When the gas-phase ligand exchange Pt(acac)2 + SiH2Cl2 → Pt(acac)Cl + SiH2ClOC(CH3)(CHC(CH3)(O)) (acac: acetylacetonate) is calculated with ωB97X-D3(BJ), the Pt–Cl internuclear separation for the new bond in the first-listed product is 2.22 Å, the first-product Mayer bond order for the newly created Pt–Cl bond is 0.96, the Hirshfeld charge of Pt in the first product is 0.23 e, the length of the newly formed Si–O bond in the second product is 1.72 Å, the Si–O Mayer bond order in the second product (new bond) is 1.38 and the q$_{Hirshfeld}$(Si) in product 2 is 0.35 e. When a protonolysis intermediate (PtCl₂(CO)₂ + CH₃OH → Pt(CH₃O)Cl(CO)₂ + HCl, gas phase) (S = 0, reacting bonds present: only the original H-O and the newly formed Pt-O) is calculated with ωB97X-D3(BJ), the scissile Pt–Cl bond distance is 3.30 Å, the bond order (Mayer) of the Pt–Cl bond broken on going from reactants to products is 0.06, the scissile H–O bond distance is 1.00 Å, the bond order (Mayer) of the H–O bond broken on going from reactants to products is 0.82, the r(Pt–O) for the bond made in the reaction is 2.10 Å and the Mayer bond order of the new Pt–O bond made by the reaction is 0.42. We ran ωB97X-D3(BJ) on the prereaction complex for the ligand exchange PtCl₂(CO)₂(g) + Al(CH₃)₃(g) → Pt(CH₃)Cl(CO)₂(g) + Al(CH₃)₂Cl(g) (S = 0) and found that its scissile Pt–Cl bond distance is 2.31 Å, its bond order (Mayer) of the Pt–Cl bond broken on going from reactants to products is 0.65, its scissile Al–C bond distance is 1.97 Å, its bond order (Mayer) of the Al–C bond broken on going from reactants to products is 1.02, its r(Pt–C) for the bond made in the reaction is 3.33 Å and its Mayer bond order of the new Pt–C bond made by the reaction is 0.06. We ran ωB97X-D3(BJ) on gaseous PtCl(CO)2⁺ (singlet, cation of: dicarbonylchloroplatinum) and found that its Pt–Cl interatomic distance is 2.186 Å, its shortest central atom–ligand distance d(Pt–C) is 1.851 Å, its center-to-ligand d$_{max}$(Pt–C) is 1.968 Å, its θ(C–Pt–C) is 92 °, its smallest C–Pt–Cl bond angle is 98 ° and its largest carbon–platinum–chlorine bond angle is 170 °. When the proton-transfer transition state of the gas-phase ligand exchange PtCl₂(CO)₂ + CH₃CH(CH₃)OH → Pt(CH₃CH(CH₃)O)Cl(CO)₂ + HCl (singlet pathway, elementary step 2 of 2) is calculated with ωB97X-D3(BJ), the scissile Pt–Cl bond distance is 3.67 Å, the bond order (Mayer) of the Pt–Cl bond broken on going from reactants to products is 0.09, the scissile H–O bond distance is 1.51 Å, the bond order (Mayer) of the H–O bond broken on going from reactants to products is 0.14, the r(Pt–O) for the bond made in the reaction is 2.01 Å and the Mayer bond order of the new Pt–O bond made by the reaction is 0.60. When an intermediate of the gas-phase protolysis PtCl2(CO)2 + CH3CH(CH3)OH → Pt(CH3CH(CH3)O)Cl(CO)2 + HCl (on the singlet surface, old H-O bond retained and new Pt-O bond formed, other reacting bonds absent) is calculated with ωB97X-D3(BJ), the scissile Pt–Cl bond distance is 3.27 Å, the bond order (Mayer) of the Pt–Cl bond broken on going from reactants to products is 0.07, the scissile H–O bond distance is 1.00 Å, the bond order (Mayer) of the H–O bond broken on going from reactants to products is 0.84, the r(Pt–O) for the bond made in the reaction is 2.10 Å and the Mayer bond order of the new Pt–O bond made by the reaction is 0.42. When the TS of the silylation PtCl₂(CO)₂(g) + Si₂H₆(g) → Pt(SiH₃)Cl(CO)₂(g) + SiH₃Cl(g) (singlet pathway, elementary step 2 of 2) is calculated with ωB97X-D3(BJ), the scissile Pt–Cl bond distance is 2.57 Å, the bond order (Mayer) of the Pt–Cl bond broken on going from reactants to products is 0.27, the distance between the two Si atoms of the breaking bond is 3.33 Å, the bond order (Mayer) of the cleaving Si–Si bond is 0.11, the r(Pt–Si) for the bond made in the reaction is 2.36 Å and the Mayer bond order of the new Pt–Si bond made by the reaction is 0.85. When the gas-phase ligand exchange Pt(MeCp)(CH3)3 + AlCl3 → Pt(CH3)3Cl + Al(MeCp)Cl2 is calculated with ωB97X-D3(BJ), the Pt–Cl internuclear separation for the new bond in the first-listed product is 2.33 Å, the first-product Mayer bond order for the newly created Pt–Cl bond is 0.75, the Hirshfeld charge of Pt in the first product is 0.52 e, the length of the newly formed Al–C bond in the second product is 2.19 Å, the Al–C Mayer bond order in the second product (new bond) is 2.15 and the q$_{Hirshfeld}$(Al) in product 2 is 0.46 e.